rev-vdW-DF2 gives Sr3La3Bi2Se4 (strontium lanthanum bismuth selenide) (P-3m1) a density ρ of 6.14 g/cm^3, an energy above the convex hull of competing phases of 24 meV atom⁻¹ and a density of states at the Fermi level of 0.27 per eV per atom.

r²SCAN+DMFT at 600 K with a fixed double counting, paramagnetic, with an assumed rate for phonons predicts that Fe6GeTe4Se4 (C222) (double counting: fixed, bands: r2scan, kelvin: 600) (remark: with mostly assumed scattering) has a dc resistivity ρ at T = 600 K (DMFT) of 369 uOhm cm and a S(600 K) from paramagnetic DMFT of 33 uV/K.

r²SCAN gives Gd2GeO5 (P21/c) a calculated band gap of 4.52 eV.

PBE0 gives Cs3TaO4 (cesium tantalum oxide) (P6_3mc) a high-frequency dielectric constant of 2.53, a min. optical phonon freq. (Γ point) of 22 1/cm and a highest Γ-point phonon frequency including LO–TO splitting of 845 1/cm.

r²SCAN+rVV10 predicts that the (110) surface of SiO(SeO3) (Pna21) (remark: perhaps lowered by a distortion) has a surface energy of 0.59 J m-2.

the RPA on formation and cohesion (on r²SCAN's orbitals) predicts that intermetallic YCoAl5 (P4/mmm) (remark: from ferromagnetic hcp Co) has a random-phase-approximation (RPA) formation energy of -0.49 eV atom⁻¹.

r²SCAN+rVV10 gives Sc4SeS5 (Pmmm) a volume per atom of 21.9 Å³/atom.

HSE predicts that CuSi2P3 (Cc) has a calculated Eg^dir of 0.98 eV and a density ρ of 3.28 g/cm^3.

PBEsol+U predicts that Rb4Mn3ZrO2F10 (P4/mmm) has a high-frequency dielectric constant of 2.84, a min. optical phonon freq. (Γ point) of 44 1/cm, a highest Γ-point phonon frequency including LO–TO splitting of 547 1/cm, a max. principal BEC of Zr of 7.07 e and a largest principal refractive index of 1.72.

isotropic Eliashberg theory in r²SCAN predicts that TmRe2 (P63/mmc) has a superconducting critical temperature Tc (isotropic Migdal–Eliashberg, r2SCAN) of 3.5 K.

r²SCAN+rVV10 gives W3O5(PO4)2 (P-1) a current spin polarisation (positive for majority spin) of 58 %, a √⟨v_F²⟩ of 5.43 10⁵ m/s, a minimum plasma frequency over all directions of 0.48 eV, a resistivity × mean free path (ρλ) of 37.9 10⁻¹⁶ Ω m², a ρλ along the best axis of 20.5 10⁻¹⁶ Ω m² and a maximum Drude plasma frequency of 3.74 eV.

HSEsol predicts that SnS (stannous sulfide) (Pnma) has a ΔHf of -0.47 eV atom⁻¹. Measurements on SnS (Pnma) find a formation enthalpy of -100 kJ/mol (298 K).

r²SCAN predicts that LaSbSiO6 (P312) has a B0 of 165 GPa.

r²SCAN+rVV10 predicts that SrLaZnGaSbAsO2 (R3m) has a volume per atom of 21.7 Å³/atom.

r²SCAN gives BaCo2Ge2 (barium cobalt germanide) (I4/mmm) a G of 36 GPa and a modulus of elasticity in tension of 90 GPa.

r²SCAN+rVV10 gives Si(SeO3)2 (Pa-3) a net spin moment of 0.00 μB/atom.